First-principles data

ZrAuB [Cmcm]
functional: r2SCAN
electronic density of states N(E_F) with SO coupling: 0.25 per eV per atom

La2PtCu5 [Cmcm]
functional: r2SCAN
electronic density of states N(E_F) with SO coupling: 0.49 per eV per atom
cohesive energy including spin-orbit coupling: 4.40 eV/atom

ordered HfGe0.5Si0.5 [Amm2]
functional: r2SCAN
electronic density of states N(E_F) with SO coupling: 0.19 per eV per atom

CaZrSb2 [R3m]
functional: r2SCAN+rVV10
electronic density of states N(E_F) with SO coupling: 0.26 per eV per atom

LaAu2GaAl [I-4m2]
functional: r2SCAN
electronic density of states N(E_F) with SO coupling: 0.43 per eV per atom

YIr2Ga2 [I4/mmm]
functional: r2SCAN
electronic density of states N(E_F) with SO coupling: 0.60 per eV per atom

Sr2RhIr3Si4 [P-4m2]
functional: r2SCAN
electronic density of states N(E_F) with SO coupling: 0.45 per eV per atom

HfNi2Zn [P63/mmc]
functional: r2SCAN
electronic density of states N(E_F) with SO coupling: 0.55 per eV per atom
cohesive energy including spin-orbit coupling: 4.60 eV/atom

Ni2CoTe2 [Ibam]
functional: r2SCAN
electronic density of states N(E_F) with SO coupling: 0.46 per eV per atom

CoNiPt [P2_1/m]
functional: r2SCAN
electronic density of states N(E_F) with SO coupling: 0.98 per eV per atom
cohesive energy including spin-orbit coupling: 4.81 eV/atom

IrSnGe [F-43m]
functional: r2SCAN
electronic density of states N(E_F) with SO coupling: 0.45 per eV per atom

W2Ru3Ir3 [Pm]
functional: r2SCAN
electronic density of states N(E_F) with SO coupling: 0.42 per eV per atom
cohesive energy including spin-orbit coupling: 6.89 eV/atom